rhombohedral GeBiTe3 (space group No. 148) was studied in DD-r2SCANH, where its calculated min. direct gap equals 0.887 eV.
Within PBE0, GaIn4As3P2 (space group R3m) (at 1 GPa) is found to have a calculated min. direct gap of 1.209 eV.